DFT results

formula; symmetry; system; functional; work function [eV]
ordered Hf₀.₇₅Ti₀.₂₅N; R3̄m; (011̄5) surface; r²SCAN; 3.03
RhMoTi₃; I4mm; (1 1 0) surface; r²SCAN; 4.36
MAB phase AlMn₂B₂; -; (1 5 1) surface; r²SCAN; 4.54
LaBa₃H₈; Pm3̄m; (1 1 0) surface; r²SCAN; 2.03
Ni₃Hf₄P₈; P4̄m2; (1 1 4) surface, no spin; r²SCAN; 4.57
La3CoCu; P-1; (110) surface, no spin; r²SCAN; 2.63
Co₃C; Pnma; (0 3 1) surface; r²SCAN; 5.06
Bi₂Ca₃O; Pbam; (1 1 0) surface; r²SCAN+rVV10; 3.82
Ga₅Rh₆Ni; Immm; (1 0 0) surface; r²SCAN; 4.81
Al₂CoFe₂B₂; Cmmm; (1 0 1) surface; r²SCAN; 4.93
Ca7Sb3N2; I4/mmm; (001) surface; r²SCAN+rVV10; 4.22
Fe₃MnZr₂; R3̄m; (112̄3) surface; r²SCAN; 3.73
AlMnB; C2/m; (1 1 1) surface; r²SCAN; 4.33
D03 Fe3Ga; Fm-3m; (110) surface; r²SCAN; 4.73
HfCuSi2; P4/nmm; (111) surface; r²SCAN; 4.46
V₅Si₃N; P6₃/mcm; (213̄2) surface; r²SCAN; 4.21
Ni₇Co₄Fe; P1̄; (1 2̄ 1) surface; r²SCAN; 4.97
Zn₂Ti₃N; P4₁32; (2 1 1) surface; r²SCAN; 3.58
Ni₃Co₂Th; Cmmm; (2 2 1) surface; r²SCAN; 3.86
VFeSb; F-43m; (100) surface; r²SCAN; 3.59
D011 Al₃Ni; -; (2 1 0) surface, no spin; r²SCAN; 4.20
Co₃Ti₂Sc; P4/mmm; (0 0 1) surface; r²SCAN; 2.48
L21 GaTaNi₂; -; (1 1 0) surface, no spin; r²SCAN; 4.54
L12 Ni₃Fe; -; (2 2 1) surface; r²SCAN; 4.55